1. La2TaSbO8 (space group Cm), +2% biaxial strain in the (010) plane: PET-OMAD-S+D3(BJ) (machine-learned potential) energy relative to the unstrained cell 6.512 meV/atom, mean in-plane stress, positive in tension 3.724 GPa